According to r²SCAN, the (110) surface of Bi3TiO7 (C2221) (ending in half a plane of O over 2 O) has a work function of 4.89 eV.